We ran r²SCAN molecular dynamics on one impact of a neutral 25 eV Kr atom on p(2×2)-reconstructed Si(100) (initially bare, buckled dimers) after an uptake of 13.5 F atoms nm⁻² (at normal incidence onto a 0 K slab, aimed 0.1 Å from the highest Si, flight line 1.30 Å from F (height 0.8 Å above the top) and 1.50 Å from F (height 0.6 Å above the top)) (remark: the slab is thin for this impact; one trajectory, not a mean) and found that its Kr projectile depth at deepest penetration (from the topmost host atom, positive downward) is -1.08 Å.
We ran HSE06 on a N–vacancy defect pair (N_B–V_B) in h-boron nitride (P6_3/mmc) (at the measured lattice, charge +1, spin 1, about C2v symmetry, nucleus: B with 3 N at 1.43 to 1.46 Å, 2.37 Å from the atom with the most spin, mean of 2 alike) (remark: in a test radical the isotropic part was over 25% off the all-electron value) and found that its isotropic ¹¹B hyperfine coupling constant is -0.69 MHz and its axial part b of the boron-11 hyperfine tensor (where A∥ = a + 2b) is 1.08 MHz.
When a La–H defect pair (La_Hf–H_i) in monoclinic hafnium(IV) oxide (energetically preferred configuration in each charge state) is calculated with DD-r²SCAN (remark: not checked against measurements), the relaxation volume ΔV_rel of the 0 charge state is 13.6 Å^3, the strain derivative of the formation energy in charge state 0 under tensile biaxial strain in the (001) plane is -316 meV/% and the strain coefficient of the formation energy for uniaxial stress along [100], tension positive, charge state q = 0 is -90 meV/%.
We ran harmonic transition-state theory on r²SCAN+rVV10//rev-vdW-DF2 on SiH4(ads) → SiH3(ads) + H(ads) on Si-terminated NiSi2(111), CH2CHCH2-precovered at 5.2 nm⁻² (supercell area of 1.15 nm²) (remark: the same calculation in rev-vdW-DF2 missed its lab check on clean surfaces' barriers; the surface itself rearranges; the layer has a lower arrangement that the search missed; the search may have missed a lower arrangement of the layer) and found that its log10 of the rate constant of the forward reaction in s⁻¹ at 200 °C is -3.8, its log10 of the rate constant of the forward reaction in s⁻¹ at 300 °C is -1.4, its log10 of the rate constant of the forward reaction in s⁻¹ at 400 °C is 0.4 and its lg(k_rev/s⁻¹) at 300 °C, site-normalised, unit coverages is -6.2.
When interstitial hydrogen near the interface of amorphous SiO2 on (-201) β-Ga2O3 (site in a-SiO2 at 5.9 Å from interface no. 2, bound to 1 O in the +1 state and to 1 Si in the -1 state) is calculated with HSE06 (remark: one site in one model; one charge is only metastable; its depth differs with its charge; this method missed its lab check), the (+1/0) charge transition level above the VBM of β-Ga2O3 is 5.11 eV, the transition level below conduction band of β-Ga2O3 (+1/0) is -0.92 eV, the (+1/0) charge transition level above the VBM of amorphous SiO2 is 5.65 eV and the EC − Et (+1/0, a-SiO2) is 1.83 eV.
When gaseous CoH2(CH3)(PF3)3 is calculated with ωB97X-D3(BJ), the permanent dipole moment is 0.19 D.
We ran r2SCAN on Au on Ga's site at the Ga core of the Frank partial of vacancy type in GaAs (F-43m) (Burgers vector 1/3⟨111⟩, line along ⟨110⟩, fault plane (111), lowest core structure found, one defect per 16.0 Å of line) (remark: this method missed its lab check in Si) and found that its segregation energy to the dislocation with EF at VBM + 0.09 eV, sign chosen so that positive means attraction is 1.94 eV and its segregation energy to the dislocation with EF at VBM + 0.85 eV, sign chosen so that positive means attraction is 1.26 eV.
We ran HSE06 on interstitial H near the interface of nitrided SiO2 on Si(110) (9.4 Å into Si from interface 1, 2 Si bonds at q = +1, 1 Si bonds at q = -1) (remark: one site in one model; its depth differs with its charge) and found that its M_tot (spin) for charge state -1 is 0.00 μB, its nearest-neighbor distance of the H atom, to Si, charge state -1 is 1.702 Å and its IAO-based partial atomic charge on H at total charge -1 is -0.24 e.
When a near-interface Ga vacancy, Al2SiO5 on (0001) GaN (interface 1: Ga-polar GaN(0001) against Al2SiO5, site 6.1 Å into GaN with 4 N neighbours) is calculated with HSE06 (remark: one site in one model; this method missed its lab check), the A_iso(14N) of the atom with the highest spin population, q = 0 is 12.1 MHz.
We ran LAK on r²SCAN geometries on a Ga atom (with a share of the trapped electrons; neighbours O at 1.89, 1.98 and 2.02 Å; nearest metal Ga at 2.52 Å; 1.69 Å from the defect) at an O vacancy (charge 0; the missing O was bonded to 3 Ga; nearest metals Ga at 1.4 Å, Ga at 1.7 Å, Ga at 2.3 Å, Ga at 3.3 Å and Ga at 3.4 Å) in Ga2O3 in the amorphous phase (remark: such values missed their lab check; a learned potential made the glass; includes a lasting rearrangement of the glass; the sign means little, as η is near 1) and found that its nuclear quadrupole coupling constant C_Q of ⁷¹Ga is -18.9 MHz and its asymmetry parameter η of the electric field gradient tensor is 0.97.
We ran PBEsol on Al substituting for Mo at the coincidence interface of tetragonal MoSi2(110) with Ru(0001) (areal solute density 1/1.24 nm⁻², commensurate 7:19 surface cells, θ = 4.2°, ε(Ru) = 1.6%, 1.3%) (remark: the same calculation in r2SCAN missed its lab check; an idealized interface, with no sites tried inside the Ru; a lower structure may exist; a lower, rearranged form isn't counted; the conductor would break within itself first) and found that its Δ(2γ_int) per solute atom in the Rice-Wang model, solute on the Ru fracture surface (negative = embrittling) is -0.66 eV.
We ran HISS on a vacancy on the Zn sublattice (V_Zn) in zinc blende ZnSe (F-43m) (N↑ − N↓ equivalent to 1 μB at q = -1 and 0 μB at q = -2) (remark: from an extrapolated curve; such values missed their lab check) and found that its ΔE_rel at q = -1, initial geometry q = -2 is 0.36 eV and its SHR in charge state -1, from the geometry of charge state -2 is 26.
When the reaction SiH2(SiH3)-SiH3 + F⁻ (Si-Si cleavage, aqueous, Si cluster model) (2 additional explicit H₂O, etchant at 1 mol L⁻¹, associative reaction path) is calculated with DLPNO-CCSD(T)/CBS//B3LYP-D4 plus ωB97M-V/SMD solvation (remark: this method missed its lab check; rough, as its top isn't a saddle), the Gibbs energy of activation at 25 °C taken as the largest increase from the reactants or any preceding minimum is 91.3 kJ/mol and the log10(k_Eyring/s⁻¹) per bond at 25 °C with 1 mol/L etchant is -3.2.
When the aqueous cleavage of the Zr-O bond of Zr(OSiH3)2(OH)-OSiH3 (a cluster model of a silicate of Zr) by HF with H3O⁺ (3 further explicit waters, etchant at 1 mol/L, its parts already together, a path on which the metal first binds the new group) is calculated with r²SCAN-D4/SMD//B3LYP-D4 (remark: this method missed its lab check; the change with temperature is unreliable; the metal has fewer neighbors than in many solids, so may react far more easily than its film; the metal may hold too few waters; ωB97M-V's barriers on metals are below measured ones; forms with a further bridge, which can be much lower, were left out), the decadic logarithm of the Eyring–Polanyi rate per bond in s⁻¹ at 80 °C with the pre-formed etchant complex at 1 mol dm⁻³ is 7.7.
When HCOOH adsorbed on Ir(111) precovered with 1.9 (EtCp) per nm² (1.61 nm² cell) is calculated with rev-vdW-DF2, the Bader net charge Q_ads is -0.09 e, the work function change upon adsorption, ΔΦ is 0.02 eV and the highest harmonic vibrational frequency of the adsorbate is 3005 1/cm.
When Fe on Ga's site next to interstitial N in wurtzite GaN (P63mc) (net spin 3 μB at charge +1 and 4 μB at charge 0, in a metastable form at charge +1) is calculated with HSE06 (remark: may be a broken-symmetry spin state), the E(1+/0) - E_VBM is 1.56 eV and the E_CBM - E(1+/0) is 1.65 eV.
When GaSb (F-43m) with Ge on 1.56% of the Ga sites (2.7×10²⁰ cm⁻³) (periodic array of neutral dopants, at the undoped r2SCAN+rVV10 lattice, no spin-orbit coupling) is calculated with LAK on r²SCAN geometries (remark: not checked against measurements; the sampled k-points may miss some valleys), the height of the Fermi level above the conduction band bottom in the undoped crystal with the same free-electron density and a uniform neutralising background is 0.348 eV.
We ran binary-encounter-Bethe (BEB) theory on G0W0 levels//ωB97X-D3(BJ) on gaseous MoCpCl(CO)3 (name: tricarbonylchloro(cyclopentadienyl)molybdenum) (remark: not checked against measurements) and found that its total ionization cross section at an incident electron energy of 8 eV is 0.0193 Å², its total ionization cross section at an incident electron energy of 10 eV is 0.772 Å², its total ionization cross section at an incident electron energy of 12 eV is 2.41 Å², its total ionization cross section at an incident electron energy of 15 eV is 5.27 Å², its total ionization cross section at an incident electron energy of 20 eV is 11.3 Å² and its total ionization cross section at an incident electron energy of 30 eV is 20.4 Å².
We ran r²SCAN+rVV10 on the reaction N-H* + SiMe2Cl2 → N-SiMe2Cl* + HCl (first ligand exchange) on (0001) face of β-Si3N4 bearing 6.0 NH2 and 6.0 NH per 100 Å² (cell area 1.50 nm²) (remark: other bonds change too) and found that its change in zero-point energy from isolated reactants to isolated products is -0.12 eV.
When the gas-phase abstraction Co(Me-amd)2 + H → Co(CH3NC(CH3)NCH2)(Me-amd) + H2 (Me-amd: N,N'-dimethylacetamidinate) is calculated with r²SCAN-D4//ωB97X-D3(BJ) (remark: the same calculation in ωB97M-V missed its lab check on transition metals' reaction enthalpies; spin-contaminated), the heat of reaction ΔH at 298 K is -116.5 kJ/mol.
We ran r²SCAN on r²SCAN+rVV10 geometries on 2H-WSe2 (P63/mmc) with a substitutional Sb_Se density of 3.2×10²⁰ cm⁻³ (1% of the Se sublattice) (layered bulk crystal, periodic neutral dopants, pristine r2SCAN+rVV10 cell, no SOC) (remark: the same calculation in HSE06 missed its lab check; the sampled k-points may miss some valleys) and found that its m*h,opt is 0.917 m_e and its unscreened plasma energy ħω_p is 0.696 eV.
We ran r²SCAN + transition-state theory with a kT/h prefactor on model 2 of the a-HfO2/a-SiO2 interface with a nearby oxygen vacancy (5.3 Å into the amorphous SiO2 from interface 1, total charge 0, reaction: Si-Si + H2O → Si-OH + H-Si) (remark: one path at one site in one model; not checked against measurements) and found that its log10 of the ZPE-corrected forward rate constant in s⁻¹ at 125 °C is 2.0, its log10 of the ZPE-corrected forward rate constant in s⁻¹ at 400 °C is 6.7, its log10 kr (s⁻¹, ZPE-corrected, T = 125 °C) is -22.1 and its log10 kr (s⁻¹, ZPE-corrected, T = 400 °C) is -7.5.
We ran ωB97M-V//r²SCAN+rVV10 on the reaction Zr(tfac)* + F* + Htfac(g) → Zr(tfac)2* + HF(g) (tfac = trifluoroacetylacetonate) at a top Zr atom (originally bonded to 6 F; already out on the surface, 6.4 Å from its lattice site) on fluorinated (-111) facet of m-ZrO2 carrying 18.0 F per square nanometre (rebuilt surface, 1.33 nm² simulation cell) (remark: not checked against measurements; crowded by its periodic images; the surface has many rebuilt forms, and lower ones may exist; the surface is metastable, as it has a lower form) and found that its reaction energy of the ligand's uptake is -0.67 eV.
We ran PBEsol on HSE06 geometries on an Al–P defect pair (Al_Si–P_Si) in sinoite (disilicon dinitride oxide) (charge +1, spin 1/2, about C1 symmetry, nucleus: Al with 1 O at 1.74 Å and 3 N at 1.79 to 1.92 Å, part of the defect, 1.92 Å from the atom with the most spin) and found that its quadrupole coupling constant CQ(²⁷Al) is 8.66 MHz and its net spin within the atom's Voronoi cell is -0.001 electrons.